| formula | space group | case | theory | remark | result |
|---|---|---|---|---|---|
| splitting of surface-bound SiH3Cl into adsorbed SiH3 and one chlorine adatom on the silicon-terminated (112) face of tetragonal MoSi2 precovered with 12.1 oxygen atoms per square nanometer | - | 1.24 nm² of surface per periodic cell | optB88-vdW//rev-vdW-DF2 | not checked against measurements; the surface itself rearranges; the layer has a lower arrangement that the search missed; may include a further rebuilding of the surface | reaction energy E_rxn, non-interacting separate adsorbates 0.13 eV |
| a-Al2O3 with a surface OH coverage of 7.2 per nm² | - | reaction [C2H3O2]* + Mo(CO)6 → [C2H3O2]Mo(CO)5* + CO at a full inhibitor layer of acetic acid (bound by AcOH + OH* → C2H3O2* + H2O; 5.4 per nm²), less one molecule per cell,, 1.11 nm² supercell, gas pressure 10 Pa | transition-state theory on rev-vdW-DF2//r²SCAN+rVV10 | not checked against measurements; one patch of a glass that a learned potential made; the reference layer relaxed to a lower form; the slab has a lower form; with estimated vibrations | Arrhenius activation energy referenced to the adsorbed state at 250 °C 1.24 eV; log10 of the rate constant from the adsorbed state in s⁻¹ at 250 °C 0.3; lg(k_rev/s⁻¹), T = 250 °C 8.6; log10 of the reactive sticking probability at 250 °C -11.8 |
| the gas-phase dissociative ionization e⁻ + TaEt → Ta + C2H5⁺ + 2 e⁻ | - | - | PBE0-D3(BJ)//ωB97X-D3(BJ) | not checked against measurements; an atom's spin-orbit lowering may be too small | thermochemical threshold Eth(0 K) 10.50 eV |
| EtCpH adsorbed on α-cristobalite SiO2(101) with 4.9 single silanols per nm² | - | 0.61 intact molecules per nm² | r²SCAN+rVV10 | - | surface distortion energy 0.13 eV; energy cost of distorting the adsorbate from its free geometry to its adsorbed geometry 0.01 eV; interaction energy between the deformed adsorbate and the deformed surface -0.87 eV; nonlocal dispersion component of E_ads -0.32 eV |
| gas-phase reaction MoF6 + Si(NH2)(OSiH3)3 → Mo(NH2)F5 + SiF(OSiH3)3 | - | second reactant: a molecular model of an amino group on oxide; surface modeled: silicon oxynitride | transition-state theory with Eckart tunneling on r²SCAN-D4//ωB97X-D3(BJ) | not checked against measurements | log10 of the high-pressure-limit rate constant (cm³ molecule⁻¹ s⁻¹) at 100 °C -20.0; log10 of the high-pressure-limit rate constant (cm³ molecule⁻¹ s⁻¹) at 200 °C -19.4; log10 of the high-pressure-limit rate constant (cm³ molecule⁻¹ s⁻¹) at 300 °C -19.0; log10 of the high-pressure-limit rate constant (cm³ molecule⁻¹ s⁻¹) at 400 °C -18.7 |
| an isolated pair of neutral Ne and Co atoms | - | lowest electronic state found, classical scattering by the repulsive part of the potential, by centre-of-mass energy | scalar-relativistic PBE0 | not checked against measurements | momentum-transport cross section for collisions at 100 eV 2.52 Å²; momentum-transport cross section for collisions at 300 eV 1.40 Å²; momentum-transport cross section for collisions at 1000 eV 0.667 Å²; momentum-transport cross section for collisions at 3000 eV 0.308 Å² |
| uncovered (111) face of aluminum | - | Cl atom (in Cl3Si; bonded to Si; one of 2 alike) of reacted SiCl4 (split into Cl3Si (on Al) and Cl (on Al)), adsorbate coverage of 0.91 per nm² | RPBE ΔSCF on r²SCAN+rVV10 geometries | its lab check passed, but had no case like this; other products may be lower | Cl 2p3/2 binding energy (referenced to the Fermi level, calibrated to one measured line) 199.32 eV |
| Ni5 P3 Sr1 | Cmcm | r2SCAN-relaxed structure, a < c < b | PBEsol + Boltzmann transport with a constant mean free path | the same calculation in r2SCAN missed its lab check; a component's sign depends on the scattering that is assumed | ordinary Hall effect (OHE) coefficient in a weak a-axis magnetic field at 295 K (negative for electrons) -0.016 ×10⁻¹⁰ m³/C; low-field ordinary Hall constant at 295 K for a field applied along the b direction (positive if hole-like) -0.701 ×10⁻¹⁰ m³/C; low-field ordinary Hall coefficient RH at 295 K for B ∥ c 2.06 ×10⁻¹⁰ m³/C; direction-averaged initial slope dρ_H/dB of the ordinary Hall resistivity at 295 K (negative if electron-like) 0.447 ×10⁻¹⁰ m³/C |
| β-Si3N4(0001) with 6.0 NH2 and 6.0 NH per nm² | - | reaction N-H* + ZrCp(NMe2)3 → N-Zr(C5H5)(NMe2)2* + HNMe2 (first ligand exchange), 1.50 nm² cell | HSE06-D3(BJ)//r²SCAN+rVV10 | r2SCAN+rVV10 missed its lab check on barriers; includes a rearrangement after desorption | overall kinetic barrier for reaction and desorption (largest cumulative climb between any state and a later one) 1.10 eV |
| NiSi(010) (clean surface, Pnma indexing, b = shortest axis) | - | F atom (bonded to Si of the surface) of reacted CF3 (split into CF2 (on Si) and F (on Si)), adsorbate coverage of 0.89 per nm² | r²SCAN on r²SCAN+rVV10 geometries | the thin slab distorts; the surface is metastable, as it has a lower form; other products may be lower | Bader charge on F in the ground state -0.87 e; final-state Bader charge of F, including the core-hole charge -0.09 e; change in adsorbate Bader electron population from the ground state to the core-hole state (overestimates electron transfer) 0.27 |
| clean RuAl(110) slab | - | Si atom (in F3Si; bonded to 3 F, and to Ru of the surface) of reacted SiF4 (split into F3Si (on Ru) and F (on Al and Ru)), adsorbate coverage of 1.00 per nm² | PBEsol ΔSCF on r²SCAN+rVV10 geometries | not checked against measurements; other products may be lower | Si 2p3/2 BE shift from Si with 4 bonded F neighbors in SiF4 vapor (WF of the adsorbate-free surface added) -5.51 eV |
| interstitial O in amorphous In-Ga-Zn oxide (In:Ga:Zn = 4:1:1) | - | at a site where it rests at charge 0 as a peroxide ion, with O bonded to In at 2.21 Å, In at 2.24 Å, and O bonded to In at 2.16 Å, In at 2.19 Å, In at 2.36 Å, Fermi level at the conduction band minimum, against ½O2 | DD-PBE0 | a learned potential made the glass; not checked against measurements, and a related check on crystals missed; one site in one model | E^f (q = 0) 0.80 eV; E^f (q = -2) -1.15 eV |
| Ga1 P1 | P63mc | γ-line for a rigid shift of 1/3[-1-123] on the (11-22) plane, d = 1.23 Å between the atomic planes on either side of the cut | HSE06 on r²SCAN geometries | not checked against measurements | unstable stacking-fault energy, also relaxed sideways 1988 mJ/m² |
| gas-phase reaction YCp3 + NH3 → YCp2(NH2) + CpH | - | - | CCSD(T)//PBE0-D3(BJ) | not checked against measurements; the saddle lies below the separated products; the barrier from the reactants' complex may be much higher | Δ‡H (one step, 298 K, from separated reactants) 66.8 kJ/mol |
| Al(CH2CHCH2)I2 on the mixed aluminum/cobalt-terminated CoAl (110) surface | - | - | detailed balance with unit sticking on rev-vdW-DF2 | this method missed its lab check on binding energies; an adsorbate has partly split; close to its periodic image, so may depend on the cell's size; some starts fell apart, so it may be short-lived | desorption rate constant at 200 °C, log10(k/s⁻¹) -18.8; desorption rate constant at 300 °C, log10(k/s⁻¹) -12.0; desorption rate constant at 400 °C, log10(k/s⁻¹) -7.4 |
| rock-salt LuBi | Fm-3m | r2SCAN structure | LAK | without dispersion, so weakly bound layers or chains may lie too far apart | ⟨vF⟩ 7.53 ×10⁵ m/s |
| Ru(0001) with 8.9 O/nm² on the terrace | - | etch step *RuO2 + *O → RuO3(g) (the Ru is an adatom, and takes O from the terrace), simulation cell with a 1.01 nm² cross-section parallel to the surface | transition-state theory on r²SCAN+rVV10 | not checked against measurements; the products lie above the transition state | log10 of the rate constant for crossing the barrier (in s⁻¹) at 25 °C 4.2; log10 of the rate constant for crossing the barrier (in s⁻¹) at 250 °C 8.1; log10 of the rate constant for crossing the barrier (in s⁻¹) at 600 °C 10.1 |
| TiN (100), bare | - | reaction BuCCH → C6H10* (in which its C bonds to the surface's N; BuCCH = 1-hexyne), cell footprint 1.16 nm² | r²SCAN+rVV10 | - | dTS(C–N) of the bond formed in the reaction 1.91 Å; TS imaginary frequency (lower bound) 432 cm⁻¹ |
| monoclinic P21/c Hf0.5Zr0.5O2 with 6.25% cation-site Ga doping and 1.56% of O sites vacant for charge compensation | - | epitaxially strained to the (111) plane of the polar phase at -2% biaxial strain, in its own lowest-energy orientation, single Hf15Zr15Ga2O63 SQS | r²SCAN+rVV10 | the monoclinic phase is strongly distorted | ECN of Ga 4.7; mean interatomic distance from Ga to its bonded neighbors 1.948 Å; ECN of Hf 6.3; mean interatomic distance from Hf to its bonded neighbors 2.109 Å; ECN of Zr 6.2; mean interatomic distance from Zr to its bonded neighbors 2.117 Å |
| reaction Al(Me-amd)* → Al* + Me-amd* on Ni(111) | - | Me-amd: N,N'-dimethylacetamidinate | harmonic transition-state theory on optB88-vdW//rev-vdW-DF2 | the same calculation in rev-vdW-DF2 missed its lab check on barriers; DFT didn't follow the whole path | 200 °C forward rate constant, log10(k/s⁻¹) 0.0; 300 °C forward rate constant, log10(k/s⁻¹) 1.9; 400 °C forward rate constant, log10(k/s⁻¹) 3.1; log10 kb (s⁻¹ per site, unit coverages) at 300 °C 11.3 |
| α-In2Se3 homobilayer in the AcBbA BcCaB configuration with both tetrahedrally coordinated sides at the interface | - | P = 1 GPa along the layer normal, ABC notation starting at the bottom, uppercase for anion sites | rev-vdW-DF2 | not checked against measurements; a layer's own planes slip at some shifts, so it may keep its form only by symmetry | energy of the valence band top measured from the vacuum level above -6.498 eV; conduction band minimum relative to the top vacuum level -6.039 eV |
| a regular In-O bond near the interface of amorphous SiO2 on amorphous InGaZnO4 | - | 1.8 Å into the amorphous InGaZnO4 from interface 1, total charge 0, reaction: In-O + H2 → In-H + H-O | r2SCAN | one path at one site in one model; only H's modes are counted; not checked against measurements | ZPE(TS) − ZPE(initial state), H isotope -0.041 eV; zero-point correction to the forward migration or reaction barrier for ²H -0.029 eV; ΔZPE of the reverse barrier with hydrogen -0.085 eV; zero-point energy correction to the reverse barrier for deuterium -0.060 eV; zero-point energy correction to the reaction energy, with hydrogen 0.044 eV; zero-point energy correction to the reaction energy, with deuterium 0.031 eV |
| Hf-doped SrTiO3 perovskite (7 Hf replacing Ti per 8 f.u.) | - | SG P-1, 1 SQS cell, unstressed | r²SCAN+rVV10 | not checked against measurements | max. O displacement from ideal site 0.47 Å |
| Al3 Os2 | I4/mmm | Os on the Al site (Os_Al), Wyckoff multiplicity 2, site symmetry 4/mmm | PBEsol + dilute-defect thermodynamics | not checked against measurements; uses lower magnetic states in which it wasn't relaxed | Arrhenius formation energy at 300 °C at exact stoichiometry 1.36 eV; E_f^eff (300 °C, 0.2 at.% excess Al) 2.72 eV; E_f^eff (300 °C, 0.2 at.% excess Os) 0.00 eV |
| monoclinic HfO2 | P21/c | N on O's site next to interstitial H, on the O site with 3 Hf neighbours at a mean 2.08 Å, net spin 1 μB at charge +3 and 0 μB at charge +2, in a metastable form at charge +3 | r2SCAN | it has rearranged away from the named sites; one charge is never the lowest (negative U); the pair isn't bound at some charges; one charge would lose its carrier to a band; the host also self-traps holes; such energies were too low in their lab check | vertical photoionization energy for hole emission from charge state +3 1.13 eV |
| isolated Se⁰–Ru⁰ atom pair | - | zero of energy at infinitely separated atoms, lowest electronic state obtained | scalar-relativistic MP2 | not checked against measurements | E_int at R = 1 Å 169.6 eV; E_int at R = 1.1 Å 104.6 eV; E_int at R = 1.2 Å 63.55 eV; E_int at R = 1.3 Å 37.65 eV; E_int at R = 1.4 Å 21.39 eV; E_int at R = 1.8 Å -1.275 eV |
| Si2ON2 | Cmc21 | interstitial Mg | HSE06 | the guest may have taken a host atom's site; this charge state isn't settled | shortest Mg–O bond length, q = -3 1.85 Å; shortest Mg–O bond length, q = -4 1.86 Å |
| 4-layer MoSe2 with mixed R- and H-type stacking (AbA BcB CbC BcB) | - | registry given bottom first, anions in caps | HSE06 on r²SCAN+rVV10 geometries | not checked against measurements | site-averaged electrostatic potential difference φ_2 − φ_1 (layers indexed bottom to top) -38.2 mV; site-averaged electrostatic potential difference φ_3 − φ_2 (layers indexed bottom to top) -1.2 mV; site-averaged electrostatic potential difference φ_4 − φ_3 (layers indexed bottom to top) -7.7 mV |
| substitutional N at the O site in low-density amorphous InGaZnO4 (ρ = 5.24 g/cm³) | - | at an O site with original bond lengths of 1.86 and 1.89 Å (Zn–O) and 2.05 Å (In–O) | HISS | a learned potential made the glass; not checked against measurements, and a related check on crystals missed; one site in one model | energy of the oxygen vacancy filling reaction with half a molecule of N2 (defect charge 0 unfilled and -1 filled, Fermi level at the conduction band minimum, negative if favoured) 0.14 eV; energy of the oxygen vacancy filling reaction with half a molecule of N2 (defect charge +2 unfilled and -1 filled, Fermi level at the conduction band minimum, negative if favoured) -1.23 eV |
| Mo2 S2 Sb1 | P21/m | DFT-r2SCAN optimised structure, b0 < a0 < c0 | HSE06 + Boltzmann transport with a constant mean free path | the same calculation in r2SCAN missed its lab check; so anisotropic that a polycrystal's value can lie far from the mean | apparent carrier density 1/(e·abs(⟨RH⟩)) at 295 K 1.03 ×10²² cm⁻³; Hall-effect mobility at 295 K per nm of carrier mean free path 2.07 cm² V⁻¹ s⁻¹ |
| amorphous In-Ga-Zn oxide (In:Ga:Zn = 5:1:3) | - | O atom (bonded to 2 In, 1 Ga and 1 Zn; 3.39 Å from the defect) at interstitial H (charge -1; as a hydroxyl; nearest metals Zn at 2.4 Å, In at 2.6 Å, In at 2.7 Å, In at 2.7 Å and In at 2.8 Å) | r2SCAN | not checked against measurements; a learned potential made the glass; it may ionize in a larger cell; metals trap two of the electrons, and in HSE06 such forms are almost never as stable as charge +1; without the cell's charged background, about 0.2 eV higher per unit of positive charge; with the core hole its sign may differ | initial-state oxygen 1s core-electron binding energy minus its mean value in the film without defects 0.04 eV; initial-state O 1s core-level binding energy shift relative to the same atom in the defect-free structure -0.34 eV |
| molybdenite (MoS2) | P63/mmc | C dopant on a S site (C_S) | r²SCAN+rVV10 | - | number of unpaired electrons in the 0 charge state 0.0; number of unpaired electrons in the -1 charge state 1; μ_C in the PAW sphere at defect charge state q = -1 0.28 Bohr magnetons |